Computed values

We ran r²SCAN on polar orthorhombic (Pca2_1) Hf0.5Zr0.5O2, La on 6.25% of cation sites, Ga on 6.25% of cation sites, compensating O vacancies on 3.12% of O sites (zero stress, one Hf14Zr14La2Ga2O62 special quasirandom structure (SQS)) and found that its mean static permittivity (at fixed strain) is 23.9, its static permittivity along the long axis a (at fixed strain) is 21.8, its static permittivity along b (at fixed strain) is 23.9 and its static permittivity along the polar axis c (at fixed strain) is 25.9.
We ran LDA on monoclinic (P21/c) ZrO2 with Ga on 3.12% of the cation sites, Sc on 3.12% of the cation sites and compensating vacancies on 1.56% of the O sites (stress-free, one quasi-random Zr30GaScO63 cell) and found that its mean static permittivity (at fixed strain) is 19.5, its lowest principal static permittivity (at fixed strain) is 16.4, its middle principal static permittivity (at fixed strain) is 20.4 and its highest principal static permittivity (at fixed strain) is 21.8.
We ran LDA on Y-doped tetragonal (P42/nmc) ZrO2 with Y on 6.25% of cation sites and compensating vacancies on 1.56% of O sites (coherent with the (001) plane of the polar phase at 0% biaxial strain, in its own most stable orientation, one SQS supercell (Zr30Y2O63)) (remark: the same calculation in r2SCAN+rVV10 missed its lab check) and found that its mean static permittivity (at fixed strain) is 40.6, its static permittivity normal to the film (at fixed strain, with its fourfold axis in the film's plane) is 50.2, its lowest principal static permittivity (at fixed strain) is 21.7, its middle principal static permittivity (at fixed strain) is 47.0 and its highest principal static permittivity (at fixed strain) is 53.1.
When ZrO2:Ag (6.25 cat%) in the monoclinic P21/c phase with compensating V_O on 4.69% of sites (zero stress, one Zr30Ag2O61 special quasirandom structure (SQS)) is calculated with r²SCAN+rVV10, the mean static permittivity (at fixed strain) is 19.0, the lowest principal static permittivity (at fixed strain) is 16.2, the middle principal static permittivity (at fixed strain) is 20.0 and the highest principal static permittivity (at fixed strain) is 20.9.
We ran HSE06 on Y:Hf0.5Zr0.5O2, tetragonal P42/nmc, 6.25% cation-site substitution with 1.56% compensating and 3.12% additional uncompensated O-site vacancies (zero stress, one Hf15Zr15Y2O61 special quasirandom structure (SQS)) (remark: the same calculation in r2SCAN+rVV10 missed its lab check) and found that its mean static permittivity (at fixed strain) is 40.4, its lowest principal static permittivity (at fixed strain) is 21.2, its middle principal static permittivity (at fixed strain) is 48.8 and its highest principal static permittivity (at fixed strain) is 51.4.
We ran r²SCAN on Sc-doped tetragonal (P42/nmc) HfO2 with Sc on 6.25% of cation sites and compensating vacancies on 1.56% of O sites (coherent with the (111) plane of the polar phase at +1% biaxial strain, in its own most stable orientation, one SQS supercell (Hf30Sc2O63)) (remark: the same calculation in r2SCAN+rVV10 missed its lab check; the tetragonal cell is distorted, and is tetragonal only on average) and found that its mean static permittivity (at fixed strain) is 30.3, its static permittivity normal to the film (at fixed strain, with its fourfold axis at about 55° to the film's normal) is 32.0, its lowest principal static permittivity (at fixed strain) is 20.1, its middle principal static permittivity (at fixed strain) is 34.0 and its highest principal static permittivity (at fixed strain) is 36.9.
We ran r²SCAN on monoclinic HfO2 (P21/c) (film constrained in plane to the (011) net of the polar phase, biaxially strained by -2%, in its own energetically favored orientation) (remark: not checked against measurements) and found that its mean static permittivity (at fixed strain) is 20.1, its static permittivity normal to the film (at fixed strain, with its long axis at about 45° to the film's normal, its twofold axis in the film's plane and the normal within its acute angle) is 17.3, its mean optical permittivity is 4.54, its lowest principal static permittivity (at fixed strain) is 15.3, its middle principal static permittivity (at fixed strain) is 20.5 and its highest principal static permittivity (at fixed strain) is 24.5.
We ran r²SCAN+rVV10 with PBEsol's Born charges and ε∞ on anatase TiO2 with 1 Be for Ti and 1 interstitial Be in 8 formula units (lowest arrangement found, stress-free, space group P1, the ideal anatase cell's axes a ≤ b, single domain at 0 K and fixed strain) (remark: this method missed its lab check; the cell is polar, so this may be a frozen ferroelectric's response) and found that its mean static permittivity is 42.9, its static permittivity along a is 52.3, its static permittivity along b is 54.5 and its static permittivity along c is 21.9.
When polar orthorhombic (Pca21) ZrO2 with Y on 6.25% of the cation sites, compensating vacancies on 1.56% of the O sites and uncompensated vacancies on 3.12% of the O sites (stress-free, one quasi-random Zr30Y2O61 cell) is calculated with LDA (remark: not checked against measurements), the mean static permittivity (at fixed strain) is 25.4, the mean optical permittivity is 5.96, the static permittivity along the long axis a (at fixed strain) is 21.9, the static permittivity along b (at fixed strain) is 26.8 and the static permittivity along the polar axis c (at fixed strain) is 27.5.
When anatase TiO2:In,Sb (2 In and 2 Sb at Ti sites, 8-formula-unit cell) (lowest-energy configuration found, relaxed to zero stress, space group P2221, parent anatase axes with a ≤ b, single domain at 0 K and constant strain) is calculated with r²SCAN+rVV10 with PBEsol's Born charges and ε∞ (remark: this method missed its lab check), the mean static permittivity is 19.3, the static permittivity along a is 20.2, the static permittivity along b is 20.2 and the static permittivity along c is 17.3.
When HfO2:Ca (3.12 cat%) in the monoclinic P21/c phase with compensating V_O on 1.56% of sites (coherent with the (001) plane of the polar phase at -3% biaxial strain, in its own most stable orientation, one SQS supercell (Hf31CaO63)) is calculated with r²SCAN+rVV10 (remark: not checked against measurements), the mean static permittivity (at fixed strain) is 16.2, the static permittivity normal to the film (at fixed strain, with its long axis along the film's normal and its twofold axis in the film's plane) is 14.3, the mean optical permittivity is 4.57, the lowest principal static permittivity (at fixed strain) is 13.9, the middle principal static permittivity (at fixed strain) is 16.9 and the highest principal static permittivity (at fixed strain) is 17.7.
When polar orthorhombic (Pca21) Hf0.5Zr0.5O2 with Mg on 3.12% of the cation sites and compensating vacancies on 1.56% of the O sites ((001) film at -3% biaxial strain, one quasi-random Zr16Hf15MgO63 cell) is calculated with r²SCAN (remark: not checked against measurements), the mean static permittivity (at fixed strain) is 21.7, the static permittivity normal to the film (at fixed strain) is 24.8, the mean optical permittivity is 4.83, the static permittivity along the long axis a (at fixed strain) is 18.5, the static permittivity along b (at fixed strain) is 21.8 and the static permittivity along the polar axis c (at fixed strain) is 24.8.
We ran PBEsol on TiO2 with a rutile-type crystal structure ((110) film clamped to the lattice of WO2, space group Imma, the ideal rutile cell's axes a ≤ b, single domain at 0 K and fixed strain) (remark: the same calculation in r2SCAN+rVV10 missed its lab check; undoped rutile TiO2 comes out much too soft) and found that its mean static permittivity is 65.9, its static permittivity normal to the film is 75.7, its static permittivity along a is 53.4, its static permittivity along b is 53.4 and its static permittivity along c is 90.9.
We ran PBEsol on RP-structured Ba3Ti2O7 ((001) film at +2% biaxial strain, space group Fmm2, the ideal Ruddlesden-Popper cell's axes a ≤ b, single domain at 0 K and fixed strain) (remark: the same calculation in r2SCAN+rVV10 missed its lab check; the cell is polar, so this may be a frozen ferroelectric's response) and found that its mean static permittivity is 31.4, its static permittivity normal to the film is 24.3, its static permittivity along a is 35.0, its static permittivity along b is 35.0 and its static permittivity along c is 24.3.
When MgO in the rock-salt structure with Sr occupying 1 of the 16 Mg sites in the cell (stress-free, space group Im-3m, pseudocubic axes a ≤ b ≤ c, single domain at 0 K and fixed strain) is calculated with LDA (remark: the same calculation in r2SCAN+rVV10 missed its lab check; r2SCAN+rVV10 misses the rise in permittivity seen in real (Be,Mg)O films), the mean static permittivity is 12.1, the static permittivity along a is 12.1, the static permittivity along b is 12.1 and the static permittivity along c is 12.1.
We ran r²SCAN on polar orthorhombic (Pca2_1) ZrO2, Al on 6.25% of cation sites, Gd on 6.25% of cation sites, compensating O vacancies on 3.12% of O sites (zero stress, one Zr28Al2Gd2O62 special quasirandom structure (SQS)) (remark: a more distorted form of the stress-free polar phase is lower) and found that its mean static permittivity (at fixed strain) is 26.5, its static permittivity along the long axis a (at fixed strain) is 20.5, its static permittivity along b (at fixed strain) is 28.8 and its static permittivity along the polar axis c (at fixed strain) is 30.4.
When tetragonal (P42/nmc) ZrO2 with La on 6.25% of the cation sites and compensating vacancies on 1.56% of the O sites (clamped to the polar phase's (001) plane at -1% biaxial strain, in its own lowest orientation, one quasi-random Zr30La2O63 cell) is calculated with PBEsol (remark: the same calculation in r2SCAN+rVV10 missed its lab check), the mean static permittivity (at fixed strain) is 48.7, the static permittivity normal to the film (at fixed strain, with its fourfold axis in the film's plane) is 64.8, the lowest principal static permittivity (at fixed strain) is 22.0, the middle principal static permittivity (at fixed strain) is 56.4 and the highest principal static permittivity (at fixed strain) is 67.6.
We ran HSE06 on Sc:Hf0.5Zr0.5O2, tetragonal P42/nmc, 6.25% cation-site substitution with 1.56% compensating and 1.56% additional uncompensated O-site vacancies (zero stress, one Hf15Zr15Sc2O62 special quasirandom structure (SQS)) (remark: the same calculation in r2SCAN+rVV10 missed its lab check; the tetragonal cell is distorted, and is tetragonal only on average; linear only in small fields) and found that its mean static permittivity (at fixed strain) is 38.4, its lowest principal static permittivity (at fixed strain) is 19.7, its middle principal static permittivity (at fixed strain) is 44.8 and its highest principal static permittivity (at fixed strain) is 50.7.
We ran PBEsol on perovskite CaTiO3 with 4 Y for Ca and 4 Al for Ti in 8 formula units (one quasi-random cell, stress-free, space group P1, pseudocubic axes a ≤ b ≤ c, single domain at 0 K and fixed strain) (remark: the same calculation in r2SCAN+rVV10 missed its lab check; the perovskite cell's tilts and polarity may come from its cation order; the cell is polar, so this may be a frozen ferroelectric's response; r2SCAN+rVV10 overestimates undoped CaTiO3's permittivity) and found that its mean static permittivity is 36.5, its static permittivity along a is 39.4, its static permittivity along b is 37.5 and its static permittivity along c is 32.8.
We ran PBEsol on polar orthorhombic (Pca21) HfO2 with Si on 6.25% of the cation sites ((111) film at +1% biaxial strain, one quasi-random Hf30Si2O64 cell) (remark: not checked against measurements) and found that its mean static permittivity (at fixed strain) is 26.4, its static permittivity normal to the film (at fixed strain) is 26.8, its mean optical permittivity is 5.03, its static permittivity along the long axis a (at fixed strain) is 20.3, its static permittivity along b (at fixed strain) is 30.2 and its static permittivity along the polar axis c (at fixed strain) is 28.8.
We ran PBEsol on monoclinic (P21/c) HfO2 with Be on 3.12% of the cation sites and compensating vacancies on 1.56% of the O sites (stress-free, one quasi-random Hf31BeO63 cell) and found that its mean static permittivity (at fixed strain) is 17.9, its lowest principal static permittivity (at fixed strain) is 14.8, its middle principal static permittivity (at fixed strain) is 18.8 and its highest principal static permittivity (at fixed strain) is 20.0.
When Y-doped m-ZrO2 (space group P21/c), 6.25 cat.% Y, with 1.56% compensating and 1.56% uncompensated vacancies on the O sites (zero stress, one Zr30Y2O62 special quasirandom structure (SQS)) is calculated with LDA (remark: not checked against measurements), the mean static permittivity (at fixed strain) is 19.3, the mean optical permittivity is 5.45, the lowest principal static permittivity (at fixed strain) is 16.3, the middle principal static permittivity (at fixed strain) is 19.8 and the highest principal static permittivity (at fixed strain) is 21.8.
We ran r²SCAN+rVV10 on Al-doped tetragonal (P42/nmc) HfO2 with Al on 18.8% of cation sites and compensating vacancies on 4.69% of O sites (zero stress, one Hf26Al6O61 special quasirandom structure (SQS)) (remark: this method missed its lab check; the tetragonal cell is distorted, and is tetragonal only on average) and found that its mean static permittivity (at fixed strain) is 23.4, its lowest principal static permittivity (at fixed strain) is 17.9, its middle principal static permittivity (at fixed strain) is 24.2 and its highest principal static permittivity (at fixed strain) is 28.1.
We ran r²SCAN on monoclinic (P21/c) HfO2 with Al on 3.12% of the cation sites and Ta on 3.12% of the cation sites (stress-free, one quasi-random Hf30AlTaO64 cell) and found that its mean static permittivity (at fixed strain) is 18.1, its lowest principal static permittivity (at fixed strain) is 14.9, its middle principal static permittivity (at fixed strain) is 18.7 and its highest principal static permittivity (at fixed strain) is 20.5.